DFT results

Compound & Space group & System & Functional & Result & experiment \\
\hline
Sc$_2$CI$_2$ & P$\bar{3}$m1, #164 & -1% biaxial strain in the (0001) plane & HSE06+D3 & lattice parameter a 3.596 Å; unit cell dimension c 10.23 Å; density ρ 5.158 g/cc; ⟨d$_{NN}$⟩ 2.601 Å; shortest Sc–X distance (X in the first shell) 2.389 Å; distance from Sc to its farthest first-shell neighbor 2.389 Å & - \\
Mn$_5$CuGe$_2$ & Amm2, #38 & - & r²SCAN & lattice parameter a 4.414 Å; b-axis lattice constant 5.505 Å; unit cell dimension c 9.346 Å; density ρ 7.071 g/cc; ⟨d$_{NN}$⟩ 2.680 Å; shortest Ge–X distance (X in the first shell) 2.659 Å & - \\
Ba$_2$CaCu$_2$Tl$_2$O$_8$ & I4/mmm, #139 & at 8 GPa & r²SCAN & lattice parameter a 3.769 Å; unit cell dimension c 29.09 Å; density ρ 7.864 g/cc; ⟨d$_{NN}$⟩ 2.084 Å; shortest Ca–X distance (X in the first shell) 2.419 Å; distance from Ca to its farthest first-shell neighbor 2.419 Å & Ba2CaCu2Tl2O8 (I4/mmm) at ambient pressure: a = 3.855, b = 3.855, c = 29.318 Å, density = 7.46 g/cm³ \\
EuCa$_6$ & R$\bar{3}$, #148 & +1.2% biaxial strain in the (0001) plane & PBEsol & lattice parameter a 16.32 Å; unit cell dimension c 3.706 Å; density ρ 2.286 g/cc; ⟨d$_{NN}$⟩ 3.706 Å; shortest Eu–X distance (X in the first shell) 3.706 Å; distance from Eu to its farthest first-shell neighbor 3.767 Å & - \\
AlB2-type HfB2 & P6/mmm & +3% uniaxial strain along [0001] & r²SCAN & lattice parameter a 3.118 Å; unit cell dimension c 3.583 Å; density ρ 11.02 g/cc; ⟨d$_{NN}$⟩ 2.047 Å; shortest B–X distance (X in the first shell) 1.800 Å; distance from B to its farthest first-shell neighbor 1.800 Å & unstrained HfB2 (C32, P6/mmm): density = 11.1 g/cm³ (calculated from X-ray lattice constants); unstrained HfB2 (ZrB2 type, hexagonal, P6/mmm): a = 3.141, c = 3.47 Å (X-ray diffraction) \\
PbSrPBr & R3m, #160 & +0.5% uniaxial strain along [1-100] & r2SCAN+rVV10 & lattice parameter a 4.263 Å; unit cell dimension c 23.64 Å; density ρ 5.449 g/cc; ⟨d$_{NN}$⟩ 2.948 Å; shortest P–X distance (X in the first shell) 2.841 Å; distance from P to its farthest first-shell neighbor 3.032 Å & - \\
Fe$_5$Si & P$\bar{3}$m1, #164 & -0.5% biaxial strain in the (0001) plane & PBEsol & lattice parameter a 3.906 Å; unit cell dimension c 4.826 Å; density ρ 8.002 g/cc; ⟨d$_{NN}$⟩ 2.392 Å; shortest Fe–X distance (X in the first shell) 2.390 Å; distance from Fe to its farthest first-shell neighbor 2.414 Å & - \\
Zr$_2$TiSn$_2$Se$_{10}$ & P3m1, #156 & -2.4% uniaxial strain along [1-100] & HSE06+D3 & lattice parameter a 3.688 Å; unit cell dimension c 31.61 Å; density ρ 5.526 g/cc; ⟨d$_{NN}$⟩ 2.638 Å; shortest Ti–X distance (X in the first shell) 2.564 Å; distance from Ti to its farthest first-shell neighbor 2.592 Å & - \\